First-principles data

With r²SCAN, we obtain for Zr5Ag (101) (P4/mmm) (6.1 Å thin film) a surface energy γ of 1.78 J m⁻².
Calculations on Be6Cd2Zn4Te11Br (P3m1) (far pair) with HSE (remark: doubtful) yield a calculated largest gap near EF of 1.430 eV.
Calculations on TiHfCN (Pmm2) with r²SCAN yield an a of 3.154 Å, a b lattice parameter of 4.428 Å and a unit-cell edge length c of 6.332 Å.
With MACE-MPA-0 (machine-learned potential), we obtain for FeNi6 (R-3) a C44 of 79.64 GPa, a Hill-averaged Poisson ratio of 0.301, a polycrystalline P-wave velocity of 6.115 km s⁻¹, a polycrystalline shear wave velocity of 3.262 km s⁻¹ and a θD^el of 487.1 K.